strontium magnesium hafnium oxide (Sr2MgHfO5) (Ima2) / DFT-HSE06 / calculated band gap Eg: 5.2 eV
TmNdO2Te (I4mm), U: 5, valence: 3, element: Tm / r2SCAN+U, with Tm³⁺ and U = 5 eV (remark: with that U on Tm alone) / highest filled 4f level in r2SCAN+U: -4.7 eV / r2SCAN+U energy of the lowest unoccupied 4f state: 1.6 eV
MgAs2O6 (C2/c) / DFT-HSE06 / calculated band gap Eg: 5.2 eV
Rb4La4Ta7ReO28 (P1) / r2SCANh / ρ: 6.93 g/cm^3
LaCu2In intermetallic (Fm-3m) / DFT-PBEsol / bulk modulus K: 84 GPa
strontium tantalum oxide (Sr5Ta6O20) (P21) / r2SCAN+rVV10 / ρ: 7.19 g/cm^3 / energy relative to competing phases: 20 meV atom⁻¹ / cohesive energy: 7.11 eV atom⁻¹
Mg7FeO8 (Fm-3m) / r2SCAN+U / net spin moment: 0.0 Bohr magnetons per atom
OsGa2 intermetallic (Fddd), (011) surface plane / DFT-r2SCAN / surface formation energy: 1.8 J/m^2
Re2Ag6O8TeSe (P21) / HSEsol / ΔEf: -0.8 eV atom⁻¹
magnesium tungsten oxide (Mg2WO6) (C2/c) / r2SCAN+U (remark: the magnetic order is undecided) / max. atomic moment: 0.81 μ_B / μ_0M_s: 0.00 T / lowest energy among non-FM spin configurations, referenced to FM: 0.0 meV per magnetic atom
thallium silver sulfide (TlAgS) (Pnma), (210) surface plane / DFT-r2SCAN / surface formation energy: 0.3 J/m^2
NiSrBN (P4/nmm) / r2SCAN+rVV10 / ΔEf: -0.9 eV atom⁻¹
AlZnHgCuTe4 (I-4), hydrogen at an interstitial site / r2SCAN+rVV10, against HSE06's band edges / energy separation between the deepest defect level and the nearest band edge: 0.75 eV / depth of the donor charge transition level from the CBM: 0.86 eV / acceptor energy level EA measured from the top of the valence band: 0.75 eV
sodium scandium indium sulfide (Na2ScInS4) (R-3m), (01-18) surface plane / r2SCAN+rVV10 / E_vac − E_VBM: 5.5 eV
IrAg12Au7Zn8 (R3m), (10-11) surface / DFT-r2SCAN / surface formation energy: 1.0 J/m^2
Tl12Ru12O41 (Imm2) / DFT-r2SCAN (remark: the magnetic order is undecided) / max. atomic moment: 1.19 μ_B / μ_0M_s: 0.06 T / lowest energy among non-FM spin configurations, referenced to FM: -39 meV per magnetic atom